Compound  Symmetry  System  Theory  Remark  Result
selenium monosulfide (SeS)  No. 123  -  LDA  -  density of states N(E) averaged over approximately EF ± 0.2 eV 0.479 states/eV per atom; ⟨vF⟩ 14.56 10⁵ m/s
AgLi  -  (110) slab, approximately 11 Å thick, with Y on the outermost Li sites  PBEsol  -  density of states N(E) averaged over approximately EF ± 0.2 eV 0.688 states/eV per atom
zirconium monochloride (ZrCl)  No. 166  -  PBE+D3(BJ)  doubtful  density of states N(E) averaged over approximately EF ± 0.2 eV 0.240 states/eV per atom
WMoN2  Imm2  -  rev-vdW-DF2  -  density of states N(E) averaged over approximately EF ± 0.2 eV 0.521 states/eV per atom
hafnium nitride (HfN)  No. 194  (10-10) facet, 10.8 Å thin film  PBE  -  density of states N(E) averaged over approximately EF ± 0.2 eV 0.368 states/eV per atom
NbZrBSi(11-20)  No. 160  6.8 Å thin film  WC  -  density of states N(E) averaged over approximately EF ± 0.2 eV 0.769 states/eV per atom
PdNi5  P2/m  -  PBE  -  density of states N(E) averaged over approximately EF ± 0.2 eV 1.596 states/eV per atom; degree of spin polarisation around EF -78.80 %; largest atomic spin magnetic moment 0.728 μB
Bi2Ca(110)  No. 63  9.1 Å thin film  PBEsol  -  density of states N(E) averaged over approximately EF ± 0.2 eV 0.406 states/eV per atom
BiLaSr(100)  No. 139  9.8 Å thin film  PBE  -  density of states N(E) averaged over approximately EF ± 0.2 eV 1.101 states/eV per atom
Al2CuCo(110)  No. 123  8.0 Å thin film  PBEsol  -  density of states N(E) averaged over approximately EF ± 0.2 eV 0.537 states/eV per atom; degree of spin polarisation around EF -4.51 %; largest atomic spin magnetic moment 0.215 μB
PdAu  -  (11-20) film, about 7 Å thick ({110} on the underlying cubic axes), with Pt for the outermost Pd  PBEsol  -  density of states N(E) averaged over approximately EF ± 0.2 eV 0.961 states/eV per atom
NiCoSi4(100)  No. 59  3.8 Å thin film  LDA  -  density of states N(E) averaged over approximately EF ± 0.2 eV 0.457 states/eV per atom